[a mean-field microkinetic model on rev-vdW-DF2 (worse than guessing on published processes)] thermal ALD of CuAl2 on Al/Cu-terminated θ-CuAl2(101) from Cu(P(CH3)3)Cp, then AlCl3, then H2, doses: 10 Pa for 2 s then 100 Pa for 10 s then 100 Pa for 10 s, with 5 s purges (remark: this model missed its lab check; the precursor already loosens a ligand as it lands; the model has no sink for the precursor's carbon, so any that stays limits growth; saturation is unsure, as dense layers rebuild the surface; no growth of CuAl2, with solid C favoured; that may be false, as this functional puts deposition too far uphill): net number of Al atoms deposited per unit area per cycle at 100 °C = 0.00 atoms/nm², net number of Cu atoms deposited per unit area per cycle at 100 °C = 0.046 atoms/nm²
[a mean-field microkinetic model on optB88-vdW//rev-vdW-DF2 (worse than guessing on published processes)] thermal ALD of CuAl on Al/Cu-terminated η2-CuAl(001) (axes b < c < a) from Cu(hfac)(cod), then Al(CH3)3, then H2, doses: 10 Pa for 2 s then 100 Pa for 10 s then 100 Pa for 10 s, with 5 s purges, cod: 1,5-cyclooctadiene, hfac: hexafluoroacetylacetonate (remark: this model missed its lab check; the precursor already loosens a ligand as it lands; the model has no sink for the precursor's carbon, so any that stays limits growth; saturation is unsure, as dense layers rebuild the surface; the cycles deposit an excess of the co-reactant's metal, with solid Al2O3 favoured; the co-reactant alone keeps depositing its own metal; not yet steady): net number of Al atoms deposited per unit area per cycle at 400 °C = 2.9 atoms/nm², net number of Cu atoms deposited per unit area per cycle at 400 °C = 0.0087 atoms/nm²
[a mean-field microkinetic model on rev-vdW-DF2 (worse than guessing on published processes)] thermal ALD cycle for Ni2Al3 on the Al-terminated (10-11) face of Ni2Al3 with Ni(CH2CHCH2)2 in the first half-cycle and AlH3(N(CH3)3) in the second, doses: 10 Pa for 2 s then 100 Pa for 10 s, with 5 s purges (remark: this model missed its lab check; growth from the precursor alone may be false; the precursor already loosens a ligand as it lands; the model has no sink for the precursor's carbon, so any that stays limits growth; by-products leave only because the model's crowding weakens their binding; the cycles deposit an excess of the co-reactant's metal, off the film's composition, with solid Al4C3 favoured; the co-reactant alone keeps depositing its own metal): net number of Al atoms deposited per unit area per cycle at 200 °C = 1.6e+06 atoms/nm², net number of Ni atoms deposited per unit area per cycle at 200 °C = 2.5 atoms/nm²
[a mean-field microkinetic model on r²SCAN+rVV10//rev-vdW-DF2 (worse than guessing on published processes)] thermal ALD of ZrAl3 on Al-terminated D023-ZrAl3(110) from Zr(N(CH3)2)4, then Al(CH3)2Cl, then H2, doses: 10 Pa for 2 s then 100 Pa for 10 s then 100 Pa for 10 s, with 5 s purges (remark: this model missed its lab check; growth from the precursor alone may be false; the model has no sink for the precursor's carbon, so any that stays limits growth; saturation is unsure, as dense layers rebuild the surface; no growth of ZrAl3, with solid AlN favoured; that may be false, as this functional puts deposition too far uphill): net number of Al atoms deposited per unit area per cycle at 100 °C = -0.0053 atoms/nm², net number of Zr atoms deposited per unit area per cycle at 100 °C = 0.00 atoms/nm²
[a mean-field microkinetic model on optB88-vdW//rev-vdW-DF2 (worse than guessing on published processes)] thermal ALD of Al3Ti on Al-terminated Al3Ti(110) from Ti(CH3CH(CH3)O)4, then AlH3(N(CH3)3), doses: 10 Pa for 2 s then 100 Pa for 10 s, with 5 s purges (remark: this model missed its lab check; the model has no sink for the precursor's carbon, so any that stays limits growth; saturation is unsure, as dense layers rebuild the surface; the cycles deposit an excess of the co-reactant's metal, with solid Al2O3 favoured; the co-reactant alone keeps depositing its own metal): net number of Al atoms deposited per unit area per cycle at 200 °C = 4.4e+06 atoms/nm²
[a mean-field microkinetic model on r²SCAN+rVV10//rev-vdW-DF2 (worse than guessing on published processes)] thermal atomic layer deposition of NiAl on the Al-terminated NiAl(100) surface from Ni(iPr-amd)2, followed by Al(CH3)3 and then H2, doses: 10 Pa for 2 s then 100 Pa for 10 s then 100 Pa for 10 s, with 5 s purges, iPr-amd: N,N'-diisopropylacetamidinate (remark: this model missed its lab check; the model has no sink for the precursor's carbon, so any that stays limits growth; no growth of NiAl, with solid C favoured; that may be false, as this functional puts deposition too far uphill): net number of Al atoms deposited per unit area per cycle at 100 °C = 0.0066 atoms/nm², net number of Ni atoms deposited per unit area per cycle at 100 °C = 0.0064 atoms/nm²